PuLaKCl6 (No. 163) by r2SCAN+U => Pu 6d PDOS per atom integrated over occupied states 1.0, occupied Pu 6d band center relative to the valence band maximum -5.80 eV, Pu 5f PDOS per atom integrated over occupied states 5.9, occupied Pu 5f band center relative to the valence band maximum -0.36 eV, Cl 3p PDOS per atom integrated over occupied states 5.4, occupied Cl 3p band center relative to the valence band maximum -5.48 eV
InZr2ScC (No. 123) by r2SCAN meta-GGA => electric field gradient Vzz at C 0.62 ×10²¹ V/m², EFG asymmetry (C) 0.00
BaZrAs2O8 (No. 147) by r2SCAN meta-GGA => bulk elastic modulus 34 GPa
InPt6Mg5 (No. 71) by r2SCAN meta-GGA => formation energy from the elements -0.86 eV atom⁻¹
C16H30CrO4P2 (No. 2) by r2SCAN+rVV10 shifted to the HSE06 gap => refractive index n (λ → ∞) 1.78, optical permittivity ε_opt 3.16, n at 589 nm 1.83, long-wavelength Δn 0.140, birefringence (λ = 589 nm) 0.173, reciprocal dispersive power 21
In2Au3Ag2 (No. 12) by r2SCAN meta-GGA => plasma energy 6.70 eV, root-mean-square Fermi velocity 11.0 ×10⁵ m/s, ρ·λ 12.6 ×10⁻¹⁶ Ω m², minimum plasma frequency 6.29 eV, maximum plasma energy ħω_p 7.44 eV, electrical resistivity times electron mean free path (ρ·λ) for transport along the best axis 10.9 ×10⁻¹⁶ Ω m²
UGaTlCl6 (No. 163) by r2SCAN+U shifted to the HSE06 gap => photon energy hν at the 1 per micron onset of direct absorption 3.53 eV, calculated absorption edge offset above Eg 0.83 eV, photon energy hν at the 10 per micron onset of direct absorption 4.41 eV, direct absorption coefficient at 589 nm 0.00 per μm, ideal solar cell efficiency for a 0.5 μm thick absorber with direct absorption only 2.1 %
Li7AsN4 (No. 137) by r2SCAN meta-GGA => magnitude of CQ(N) 3.05 MHz, frequency of the uppermost N NQR line 2.50 MHz
C6H5Br3Se (No. 15) by r2SCAN+rVV10 => dNN(C–H) 1.08 Å, closest C–C contact distance 1.39 Å, dNN(C–Se) 1.94 Å, dNN(Se–Br) 2.40 Å, dNN(H–Br) 2.96 Å, closest Br–Br contact distance 2.98 Å
Na3PdRh3S8 (R-3m) by r2SCAN meta-GGA => electric field gradient Vzz at Na -0.25 ×10²¹ V/m², EFG asymmetry (Na) 0.53, magnitude of CQ(Na) 0.637 MHz, frequency of the uppermost Na NQR line 0.333 MHz, electric field gradient Vzz at Rh 3.15 ×10²¹ V/m², EFG asymmetry (Rh) 0.17
Fe5Co6Rh (Cmmm) by r2SCAN meta-GGA => mean atomic volume 11.7 A^3/atom
InNbTaC (No. 164) by r2SCAN meta-GGA => dNN(Ta–C) 2.18 Å, dNN(Nb–C) 2.19 Å, dNN(Nb–In) 3.03 Å
C14H18BrNO4S (No. 4) by HSE06 hybrid DFT => calculated electronic band gap 5.23 eV
CrB-type HfAl (Cmcm) by r2SCAN meta-GGA => Re(ε) at 633 nm 3.7, imaginary part of the dielectric function at 633 nm 18
C20H40N4P2 (P-1) by r2SCAN+rVV10 => effective hole mass mh parallel to [1−10] 2.5 mₑ, hole effective mass mh* at 25° to the [110] axis 8.1 mₑ
AlZr4C3 (No. 194) by r2SCAN meta-GGA => shear modulus G 125 GPa, elastic modulus 298 GPa, Poisson's ratio (μ) 0.20, ρ 5.81 g cm⁻³, modulus of hydrostatic compression 163 GPa, Ranganathan–Ostoja-Starzewski anisotropy index 0.05
Mg2CuGa3 (Pmm2) by r2SCAN meta-GGA => CIE L* 89, CIE a* 1, colour coordinate b* 2, chroma C* 2
LaAgK2Cl6 (No. 14) by r2SCAN+rVV10 => average Bader charge of K 0.87 e, average Bader charge of Ag 0.64 e, average Bader charge of La 2.09 e, average Bader charge of Cl -0.74 e
Al4Cu7Mn (No. 2) by r2SCAN meta-GGA => dNN(Cu–Al) 2.47 Å, closest Cu–Cu contact distance 2.54 Å, dNN(Mn–Cu) 2.57 Å
PrP5O14 (No. 14) by r2SCAN meta-GGA => Pr 5d PDOS per atom integrated over occupied states 1.0, occupied Pr 5d band center relative to the valence band maximum -3.59 eV, P 3p PDOS per atom integrated over occupied states 1.1, occupied P 3p band center relative to the valence band maximum -5.89 eV, O 2p PDOS per atom integrated over occupied states 4.9, occupied O 2p band center relative to the valence band maximum -2.97 eV
ScGdRb2S4 (No. 164) by r2SCAN+rVV10 shifted to the HSE06 gap => no(589 nm) 2.40, refractive index for 589 nm light polarised parallel to the c-axis 2.25
BaMnP2O8 (No. 12) by r2SCAN+U shifted to the HSE06 gap => 589 nm refractive index along an indicatrix axis inclined at 36° to a 1.91, refractive index for 589 nm light polarised at an angle of 10° to the b-axis 1.97, refractive index at 589 nm at 32° to the c axis 1.97
Nb2CoCa2O8 (No. 15) by r2SCAN+U => hole effective mass along [001] 3.7 mₑ, mh* along b 5.4 mₑ
Bi2CeCs2Se6 (No. 12) by r2SCAN+rVV10 => Cs 5p PDOS per atom integrated over occupied states 6.0, occupied Cs 5p band center relative to the valence band maximum -8.18 eV, Ce 5d PDOS per atom integrated over occupied states 2.1, Ce 4f PDOS per atom integrated over occupied states 1.0, occupied Ce 4f band center relative to the valence band maximum -0.69 eV, Bi 6s PDOS per atom integrated over occupied states 2.0
PtBiAgS3 (No. 19) by r2SCAN + spin-orbit coupling => SOC-induced valence-band spin splitting 55 meV, conduction-band spin splitting 110 meV, conduction-band spin-splitting coefficient α 1.2 eV Å
YPd2Bi (Fm-3m) by HSE06 hybrid DFT => calculated electronic band gap 0.00 eV
LuKFr2Cl6 (No. 225) by r2SCAN+rVV10 => dNN(Lu–Cl) 2.56 Å, dNN(K–Cl) 2.94 Å, dNN(Fr–Cl) 3.90 Å
ZnLaCa2 (No. 139) by r2SCAN meta-GGA => ε2^inter(0.5 eV) 75, ε2^inter(0.75 eV) 54, ε2^inter(1 eV) 33, ε2^inter(1.25 eV) 20, ε2^inter(1.5 eV) 20, ε2^inter(2 eV) 11
Ta2La2O5Se2 (No. 139) by HSE06 hybrid DFT => magnitude of the largest Ta magnetic moment within atomic spheres 0.20 Bohr magnetons
In5Ru2La4 (No. 10) by r2SCAN meta-GGA => width of the hyperbolic region 0.00 eV, mean interband ε″ (800–2500 nm) 46
C12H16ClN (No. 4) by HSE06 hybrid DFT => calculated smallest direct gap 5.57 eV, calculated band-gap energy (incl. SOC) 5.49 eV
MnO2 (No. 84) by r2SCAN+U => elastic constant C11 142 GPa, elastic constant C12 61.4 GPa, elastic constant C13 46.4 GPa, elastic constant C33 301 GPa, elastic constant C44 71.1 GPa, elastic constant C66 4.1 GPa